DFT results

Q: What does ωB97M-V with measured sublimation enthalpies give for the reaction Mo(C6H6)2(g) + 4 O3(g) → Mo(s) + C6H6(g) + 6 CO2(g) + 3 H2(g) (remark: this method missed its lab check)?
A: The ΔH(298 K) of reaction is -34.38 eV.